Task: estimate the r2SCAN with a full core hole result for an O atom (neighbours Ga at 1.88 Å (which has 4 O), In at 2.27 Å (5 O), In at 2.28 Å (6 O), In at 2.30 Å (6 O)) in In-Ga-O in the amorphous phase (In:Ga at. ratio 2:1) (no defects, quench #5, broadening = 1 eV, energy calibrated to expt. ZnO peak) (remark: not checked against measurements; a learned potential made the glass).
Answer: peak cross-section of the O K-edge absorption (1st of 2 peaks) 1.18 Mb and peak cross-section of the O K-edge absorption (2nd of 2 peaks) 0.94 Mb

Task: estimate the r2SCAN on HSE06 geometries result for the V_O-Si_Y complex in cubic O3Y2 in Ia-3, cubic (charge 0, spin 1/2, on the Y site with 6 O at a mean 2.28 Å, about C1 symmetry, nucleus: Y with 5 O at 2.14 to 2.36 Å, 3.83 Å from the atom with the most spin) (remark: this charge is never the stable one; the isotropic part lacks core polarization).
Answer: isotropic ⁸⁹Y hyperfine coupling a -10.6 MHz and axial ⁸⁹Y hyperfine coupling b (A∥ = a + 2b) -1.60 MHz

Q: What does PBE0-D3(BJ)/SMD//B3LYP-D4 give for the aqueous cleavage of the Sn-N bond of SnF3-NHSn(OH)3 (a cluster model of the oxidised surface of a nitride of Sn) by HF (3 further explicit waters, etchant at 1 mol/L, a path on which the metal first binds the new group) (remark: this method missed its lab check; no saddle was found, so a constrained structure stands in for it; includes the metal's uptake of water; the metal may hold too few waters; forms with a further bridge, which can be much lower, were left out)?
A: The Gibbs energy of the second transition state relative to the separated reactants (Sn-N breaks, 25 °C) is -78.2 kJ/mol.

Q: What does rev-vdW-DF2 give for the band of the umbrella of CH3 bonded to Si (3 modes per cell) at the reacting site before the step O-SiMe3* + ZrCp(NMe2)3 → O-Zr(C5H5)(NMe2)2* + SiMe3(NMe2) (earlier: SiMe3(NMe2) binds at O-H and loses NMe2 as HNMe2) on α-cristobalite SiO2(101) slab bearing 4.9 single silanols (≡Si-OH) per square nanometer of surface (1.6 nm² per periodic cell) (remark: not checked against measurements)?
A: The infrared intensity (per cell, field normal to the surface) is 17 km/mol.

Task: estimate the PBEsol result for Zn-doped layered hexagonal BeO (8.33% of cation sites, layers held flat) (fully relaxed Be44Zn4O48 supercell, one special quasi-random structure) (remark: not checked against measurements).
Answer: lattice constant a 2.752 Å and lattice constant c 4.999 Å

Task: estimate the RPBE result for the CsCl-type RuAl(110) / 4 atomic planes of rock-salt TiN(001) / CsCl-type RuAl(110) junction (listed from the bottom up, matched at 7:10:7 surface cells, strained by up to 0.9%, each crystal's close-packed rows turned from the last one's by 9° then 9°) (remark: the same calculation in r2SCAN missed its lab check; an idealized interface; a lower structure may exist).
Answer: work of adhesion (between the lower RuAl and the TiN) 1.53 J/m²

Task: estimate the optB88-vdW//rev-vdW-DF2 result for the elementary step Cu(CH3N(CH3)CH2C(CH3)O)* → Cu* + CH3N(CH3)CH2C(CH3)O* on θ-CuAl2(101) with Al/Cu termination (remark: this method puts whole depositions too far uphill).
Answer: reaction energy (each species adsorbed separately) -0.21 eV

Q: What does LAK on r2SCAN geometries give for an O atom (bonded to 3 In and 1 Ga; 2.51 Å from the defect) at an O vacancy holding two H (charge +2; as one H on metal and a hydroxyl; the missing O was bonded to 1 In and 2 Ga; nearest metals Ga at 1.9 Å, In at 2.1 Å, Ga at 2.5 Å, In at 3.1 Å and Ga at 3.5 Å) in amorphous phase of In-Ga-Zn-O with 2:3:1 cation stoichiometry (remark: such values missed their lab check; a learned potential made the glass)?
A: The quadrupole coupling C_Q of ¹⁷O is -1.49 MHz.

Q: What does r2SCAN+rVV10//rev-vdW-DF2 give for Ru(acac)3 adsorbed on Ru(10-15) precovered with 5.9 CO per nm² (1.69 nm² cell, acac: acetylacetonate) (remark: the same calculation in rev-vdW-DF2 missed its lab check on clean surfaces)?
A: The adsorption energy (negative if bound) is -5.19 eV and the change in adsorption energy from the clean surface (positive if weaker) is 1.23 eV.

Q: What does r2SCAN give for an O atom (bonded to 2 Ga and 1 Zn at 1.86 to 1.98 Å) in Ga-Zn-O in the amorphous phase (Ga:Zn at. ratio 2:1) (pristine, quenched model 7) (remark: such values missed their lab check; a learned potential made the glass)?
A: The quadrupole coupling C_Q of ¹⁷O is 6.92 MHz and the field-gradient asymmetry η is 0.22.

Task: estimate the PBEsol on HSE06 geometries result for the Y_Al-C_N complex in w-AlN (charge 0, spin 1/2, about C3v symmetry, nucleus: Al with 4 N at 1.88 to 1.89 Å, 4.19 Å from the atom with the most spin, mean of 6 alike) (remark: the isotropic part lacks core polarization).
Answer: isotropic ²⁷Al hyperfine coupling a 1.14 MHz and axial ²⁷Al hyperfine coupling b (A∥ = a + 2b) 0.62 MHz

Q: What does optB88-vdW//rev-vdW-DF2 give for the decomposition of chemisorbed or physisorbed CH3C(C)CH3 to surface-bound CH3C(C)CH2 and H on Al/Ru-terminated RuAl(110) (remark: the same calculation in rev-vdW-DF2 missed its lab check)?
A: The activation barrier from the adsorbed reactant is 0.71 eV.

Task: estimate the HSE06 result for the F_i-Ga_Si complex in 4H-CSi (4H polytype, charge -1, spin 1/2, on the hexagonal site of Si, about C1 symmetry, nucleus: Si with 1 F at 1.79 Å and 4 C at 1.89 to 1.94 Å, 1.89 Å from the atom with the most spin) (remark: this charge is never the stable one; the isotropic part lacks core polarization).
Answer: principal ²⁹Si hyperfine value (smallest in size) 21.6 MHz, principal ²⁹Si hyperfine value (middle in size) 22.3 MHz and principal ²⁹Si hyperfine value (largest in size) 24.4 MHz

Q: What does r2SCAN give for the C-C pair (C off-centre on a vacant Ni site) in NiSi in Pnma, orthorhombic (MnP structure type, 96-site cell, pair separation 3.61 Å (site separation 2.69 Å), no common host neighbour, each C with 4 Si and 1 Ni neighbours) (remark: not checked against measurements; may include binding to the vacancy beside C; the interaction reaches far, so further shells and periodic images may matter)?
A: The binding energy (positive if they attract) is -0.074 eV.

Q: What does r2SCAN give for SZn in P6_3mc, hexagonal (wurtzite, uniaxial tension along [10-10], all other stress components relaxed)?
A: The transverse strain (perpendicular to the load and to [-12-10], at 15% tensile strain) is -3.4 %, the transverse strain (perpendicular to the load and to [-12-10], at 15.4% tensile strain) is -3.4 %, the transverse strain (perpendicular to the load and to [-12-10], at 15.8% tensile strain) is -3.5 %, the transverse strain (perpendicular to the load and to [-12-10], at 17.5% tensile strain) is -3.7 % and the transverse strain (perpendicular to the load and to [-12-10], at 20% tensile strain) is -2.6 %.

Task: estimate the TASK result for near-interface N_O in an a-Al2O3/a-InGaZnO4 stack (a-InGaZnO4 side of interface 1, d = 6.5 Å) (remark: one site in one model; shallow levels aren't counted; includes a wider rearrangement of the stack; a more oxidized form may be more stable; its depth differs with its charge).
Answer: stable charge with the Fermi level at the VBM of amorphous InGaZnO4 5 e